DFT results

HSE06+D3(BJ) run on Zr6Se3S [Amm2] finished: ΔH_mix relative to Zr3Se2 (I4/mmm) and Zr3S2 (I4/mmm) = 10.47 meV per atom